Computed values

formula & symmetry & case & theory & remark & average phonon-defect scattering rate at 0.5 THz [ns⁻¹] & average phonon-defect scattering rate at 1 THz [ns⁻¹] & average phonon-defect scattering rate at 1.5 THz [ns⁻¹] & average phonon-defect scattering rate at 2 THz [ns⁻¹] & average phonon-defect scattering rate at 3 THz [ns⁻¹] & average phonon-defect scattering rate at 4 THz [ns⁻¹] \\
\hline
rhombohedral ZnInGaO4 & #160 & point defect Ag_Zn, ordered approximant, net defect charge +1 e, 1×10²⁶ defects/m³, e-ph scattering omitted & PBEsol (partly with r²SCAN force constants) + T-matrix and Boltzmann transport & the same calculation in r2SCAN missed its lab check on dopants that give free carriers; the defect's scattering is probably a little low; the real, disordered material conducts heat much less well & 0.048 & 0.91 & 8.3 & 120 & 66 & 47 \\